We ran r²SCAN + spin-orbit coupling on Pb2SeI2 [R-3m] and found that its SOC-induced valence-band spin splitting is 0.00 meV, its valence-band spin-splitting constant is 0.00 eV Å, its spin splitting of the conduction band is 0.00 meV and its CB spin-splitting coefficient α is 0.00 eV Å.